Relaxed structures from a DFT study of F on O's site next to Hf on Al's site in Al2O3 (C2/m); on the O site with 3 Al at a mean 1.83 Å and the Al site with 6 O at a mean 1.93 Å

They can include metastable forms, forms that only their symmetry keeps from distorting, and reference structures, such as a clean host or a free molecule. Many lattices were held, and may come from another functional. Learned potentials proposed many of the starting structures, and made any amorphous part.

A supercell with the defect (75 Al, 1 F, 1 Hf and 113 O atoms, charge -1, net moment 1 μB), relaxed in HSE06:
190
Lattice="1.3533 11.64 -5.4554 -10.4556 5.82 -5.4297 3.1978 7.275 10.8979" pbc="T T T"
Al -8.433 17.454 -9.269
O -8.044 11.637 -7.559
O -8.028 14.548 -7.572
O -8.024 17.463 -7.565
Al -5.23 13.077 -7.074
Al -5.21 15.997 -7.058
O -4.293 11.626 -6.77
O -4.296 14.524 -6.819
Al -2.446 14.533 -6.47
Al -8.354 10.188 -6.42
Al -8.339 13.098 -6.428
Al -8.327 16.008 -6.437
O -6.515 10.184 -5.81
O -0.604 11.616 -5.816
O -6.51 13.089 -5.814
O -6.508 16.002 -5.818
O -6.515 18.918 -5.806
O -2.723 15.894 -5.222
O -8.487 8.722 -5.069
O -2.6 10.174 -5.079
O -8.493 11.648 -5.069
O -2.611 13.051 -5.083
O -8.474 14.571 -5.08
Al -6.664 8.734 -4.45
Al -0.758 10.172 -4.458
Al -6.663 11.645 -4.452
Al -0.761 13.059 -4.471
Al -6.669 5.816 -4.445
Al -6.652 14.557 -4.448
Al -6.69 17.468 -4.433
Al -6.632 20.352 -4.422
O -4.912 17.481 -4.151
O -4.832 8.745 -4.138
O 1.091 10.178 -4.133
O -4.832 11.648 -4.12
O 1.098 13.097 -4.117
O -4.833 14.56 -4.123
Al -3.901 7.286 -3.871
Al -3.893 10.197 -3.836
Al -3.894 13.111 -3.827
Al -3.928 16.061 -3.818
F -2.607 17.362 -3.522
O -6.972 4.362 -3.314
O -6.978 7.278 -3.316
O -1.059 8.723 -3.324
O -6.987 10.19 -3.316
O -1.052 11.607 -3.321
O -6.991 13.094 -3.315
O -6.993 15.997 -3.298
O -7 18.92 -3.288
O -6.952 21.82 -3.298
O -1.12 14.379 -3.226
O -3.464 4.368 -2.167
O -3.491 7.306 -2.18
O -9.344 8.723 -2.091
O -3.494 10.192 -2.131
O -3.525 13.079 -2.112
O -3.662 15.923 -2.062
O -3.574 18.959 -2.073
Al -0.678 2.903 -1.594
Al -0.656 5.832 -1.639
Al -6.586 7.282 -1.601
Al -0.64 8.747 -1.624
Al -6.586 10.185 -1.608
Al -0.654 11.659 -1.614
Al -6.609 13.079 -1.601
Al -6.569 15.997 -1.592
Al -6.563 18.921 -1.594
Al -6.576 21.835 -1.591
Al -0.657 14.573 -1.545
O -5.639 5.83 -1.353
O 0.25 4.369 -1.301
O 0.281 7.283 -1.34
O -5.65 8.739 -1.339
O 0.288 10.201 -1.329
O -5.657 11.635 -1.313
O 0.289 13.101 -1.292
O -5.693 14.517 -1.268
O -5.66 17.461 -1.28
O -5.658 20.388 -1.281
O 0.352 15.969 -1.195
Al -3.805 5.85 -1.076
Al -3.804 8.74 -1.005
Al -3.809 11.637 -0.986
Al 2.123 13.1 -0.986
Al -3.846 14.518 -0.957
Al -3.801 17.447 -0.981
Al -3.813 20.38 -0.977
O -1.969 2.82 -0.373
O -1.985 5.923 -0.445
O -1.926 8.782 -0.378
O -1.953 11.657 -0.367
O -1.955 17.451 -0.38
O -7.848 10.184 -0.334
O -7.872 13.093 -0.326
O -1.976 14.546 -0.337
O -3.938 7.372 0.285
O -3.944 10.209 0.369
O 1.962 11.643 0.367
O -3.959 13.089 0.387
O 1.99 14.541 0.393
O -3.958 16 0.414
O -3.95 18.911 0.398
O -3.947 21.826 0.374
Al -2.028 7.386 0.956
Al -2.101 10.225 0.986
Al -8.012 11.64 1.032
Al -2.114 13.113 1.003
Al -2.121 16.01 0.992
Al -2.115 18.898 0.973
Hf -2.229 4.552 1.245
O -0.186 7.338 1.288
O -6.145 8.684 1.34
O -0.252 10.21 1.326
O -6.172 11.625 1.344
O -0.268 13.114 1.332
O -0.279 18.911 1.327
O -6.173 20.366 1.343
O -0.171 4.371 1.366
O -6.179 14.546 1.361
O -0.281 16.002 1.358
O -6.182 17.459 1.357
Al 0.717 2.889 1.636
Al 0.703 5.866 1.647
Al -5.163 7.199 1.628
Al 0.724 8.784 1.624
Al -5.24 10.156 1.621
Al 0.672 11.666 1.614
Al -5.248 13.085 1.632
Al 0.681 14.562 1.614
Al -5.247 16.004 1.642
Al 0.656 17.459 1.611
Al -5.237 18.91 1.631
Al -5.234 21.819 1.622
O -2.403 8.772 2.129
O -2.412 11.657 2.135
O -2.433 14.551 2.145
O -2.426 17.457 2.135
O -2.431 20.357 2.119
O 1.088 8.741 3.337
O -4.845 10.192 3.331
O 1.07 11.645 3.32
O -4.837 13.095 3.335
O 1.071 14.555 3.323
O -4.847 16.01 3.346
O 1.062 17.457 3.321
O 1.054 20.349 3.308
O 1.098 5.834 3.352
Al -1.961 5.777 3.748
Al -2.012 8.708 3.845
Al -2.015 11.632 3.842
Al -2.019 14.543 3.841
Al -2.027 17.449 3.837
O -1.08 10.177 4.13
O -1.08 13.09 4.13
O -1.089 15.998 4.135
O -1.061 7.275 4.171
O -6.987 11.645 4.153
O -6.981 14.55 4.154
Al 0.766 13.098 4.45
Al 0.798 4.358 4.492
Al 0.759 7.28 4.485
Al 0.762 10.19 4.462
Al -5.144 11.639 4.463
Al -5.144 14.549 4.469
Al 0.754 16.006 4.453
Al 0.745 18.909 4.46
O -3.313 8.733 5.085
O 2.591 10.191 5.092
O -3.311 11.638 5.085
O 2.591 13.101 5.08
O -3.31 14.545 5.088
O 2.588 16.009 5.082
O 0.608 8.738 5.834
O 0.605 11.642 5.809
O -5.299 13.092 5.832
O 0.603 14.552 5.806
O 0.623 5.824 5.855
Al -3.467 10.175 6.45
Al 2.441 11.635 6.441
Al 2.442 14.547 6.433
Al 2.44 8.732 6.456
O -1.626 10.182 6.765
O -1.629 13.097 6.759
Al -0.693 11.64 7.04
Al -0.699 8.724 7.061
O 2.139 7.277 7.595
O 2.135 10.187 7.589
O 2.134 13.096 7.562
Al 2.535 7.279 9.298
